First-principles data

A neutral V vacancy (6-fold site) in V3Ni4Si4 (space group Immm) (33-atom cell) was studied in LDA (remark: doubtful), where its net magnetic moment of the simulation cell (spin only) equals 0.000 μ_B.

The (001) surface of SrAg2GeS4 (space group I222) (3.8 Å film) was studied in HSE06, where its surface energy equals 0.37 J/m2.

HfTi5Ga6(001) (space group #71) (6.0-Å-thick slab) was studied in r2SCAN, where its electronic density of states near the Fermi level (within about 0.2 eV) equals 1.143 states/eV per atom.

LaRhP (space group #194) was studied in MS1 (remark: doubtful: it includes the strain energy of another functional's geometry), where its E_f equals -1.22 eV/atom.

Within HSE12s, the (110) surface of CrFeSb4 (space group P2/m) (11.1 Å film) (remark: doubtful: it includes the strain energy of another functional's geometry) is found to have a surface energy of -0.04 J/m2.

Ag2MnCr2S6 (space group #12) was studied in PET-OMat-S (machine-learned potential) (remark: without LO-TO splitting), where its top zone-centre optical mode equals 382 1/cm.

The Ge_{Sn} defect in SrMg2SnSi (space group #107) (substitution level 1/5) was studied in r2SCAN, where its lattice parameter a equals 4.608 Å, its c equals 11.69 Å, its doped-site bond distance d_avg, averaged over the 5 nearest neighbours equals 2.732 Å and its ΔV/V (per-atom volumes) equals -1.854 %.

Within optB88-vdW, MoRu4Al3 (space group P4/mmm) is found to have an electronic density of states near the Fermi level (within about 0.4 eV) of 0.443 states/eV per atom.

ZnCr2Se4 (space group Fd-3m) was studied in r2SCAN (remark: doubtful: it includes the strain energy of another functional's geometry), where its E_f equals -0.85 eV/atom.

The Ge_{N} defect (site 2 of 3) in Ba2VN3 (space group #64) (substitution level 1/12) was studied in PBEsol (remark: doubtful), where its substitutional energy equals 3.14 eV.

Within r2SCAN, V substituting for Zr (site 2 of 2) in Zr3Ni4Bi2Sb2 (space group Fmm2) (1 in 9) is found to have a substitutional energy of 2.21 eV.

Within HISS, the Bi_{Ta} defect (next to 6 S) in TaWS3Se (space group #1) (substitution level 1/4) is found to have an electronic density of states near the Fermi level (within about 0.4 eV) of 0.252 states/eV per atom.

The V_{N}^{0} defect (site 1 of 8) in In2Ga3Al3N8 (space group #8) (supercell of 32 atoms) was studied in r2SCAN+D4, where its calculated max. energy gap near E_F equals 1.501 eV and its calculated HOMO-LUMO energy gap ΔE_HL equals 0.000 eV.

A neutral Cr vacancy in CrB2 (space group P63/mmc) (48-atom cell) was studied in r2SCAN+rVV10, where its electronic density of states near the Fermi level (within about 0.4 eV) equals 0.331 states/eV per atom.

Within DD-r2SCANH, the V_{Ge}^{0} defect (site 2 of 2) in ZrTiGe2O8 (space group #3) (supercell of 24 atoms) (remark: doubtful) is found to have a calculated max. energy gap near E_F of 1.603 eV.

Within LDA, Rh5Zn (space group P4/mmm) is found to have an electronic density of states near the Fermi level (within about 0.2 eV) of 1.261 states/eV per atom.

A thin film exposing the (001) face of MnBiSe2Br (ca. 13 Å thick, outermost bismuth exchanged for arsenic) was studied in HSE12, where its maximum site-projected spin moment equals 4.576 μ_B.

Within r2SCAN+D3(BJ)-ATM, Ca2MgAl3 (space group R-3m) is found to have an electronic density of states near the Fermi level (within about 0.4 eV) of 0.491 states/eV per atom.

Within r2SCAN, Ti2CuPtAl4 (space group #123) is found to have an atomic volume of 14.9 Å3/atom.

Within PBEsol, SrAl2Ge2O8 (space group #147) is found to have an elastic tensor component C33 of 127.5 GPa, an elastic tensor component C44 of 28.36 GPa, a VRH Poisson's ratio of 0.325, a polycrystalline P-wave velocity of 6.097 km/s, a transverse wave speed c_T in a polycrystalline solid of 3.103 km/s and a Debye temperature Θ_D from the average sound velocity of 423.5 K.

Hf2Zr2NbN5(110) (space group #107) (9.0-Å-thick slab) was studied in PBEsol, where its surface energy equals 1.59 J/m2.

Within PBEsol, the (100) surface of Ag2CuInSe4 (space group I-42m) (14.2 Å film) is found to have a vacuum work function of 5.42 eV.

The Y_{In} defect in 3R-silver indium oxide (substitution level 1/7) was studied in LDA (remark: doubtful: it includes the strain energy of another functional's geometry), where its substitutional energy equals -4.68 eV.

Within MACE-MPA-0 (machine-learned potential), Cr2ZnC (space group #166) (remark: without LO-TO splitting) is found to have a top zone-centre optical mode of 532 1/cm.

Within r2SCAN, the O_{i}^{0} defect in CrNbCN (space group #123) (supercell of 32 atoms) is found to have an electronic density of states near the Fermi level (within about 0.4 eV) of 0.298 states/eV per atom, a net magnetic moment of the simulation cell (spin only) of 0.002 μ_B and a maximum site-projected spin moment of 2.757 μ_B.

Y3NbFe8 (space group #8) was studied in r2SCAN, where its electronic density of states near the Fermi level (within about 0.4 eV) equals 0.574 states/eV per atom, its spin polarization P close to the Fermi level equals -27.94 % and its maximum site-projected spin moment equals 2.563 μ_B.

Within LDA, a (110) film of WRu3Al2 (about 8 Å thick ({110} on the underlying cubic axes), with Ga for the outermost Al) is found to have an electronic density of states near the Fermi level (within about 0.2 eV) of 0.703 states/eV per atom.

Within HSE06, Ti5In(010) (space group #65) (12.5-Å-thick slab) (remark: doubtful: it includes the strain energy of another functional's geometry) is found to have a surface energy of 2.25 J/m2.

Within rev-vdW-DF2, BaPdAg2 (space group R-3m) is found to have an electronic density of states near the Fermi level (within about 0.2 eV) of 0.422 states/eV per atom and an avg. Fermi velocity v_F of 6.043 10⁵ m/s.

Within r2SCAN, Pt5Cu4 (space group #1) is found to have an electronic density of states near the Fermi level (within about 0.4 eV) of 0.763 states/eV per atom.

KPdH (space group #63) was studied in HISS+SOC (remark: doubtful), where its reciprocal of the direction-averaged inverse hole effective mass equals 1.442 m0.

Within HSE06, LaScNi2Ga2(10-10) (space group #164) (14.7-Å-thick slab) (remark: doubtful: the cells may differ in a second way, such as a distortion that only some of them made, so their differences needn't come from the stated change) is found to have an electronic density of states near the Fermi level (within about 0.2 eV) of 0.540 states/eV per atom.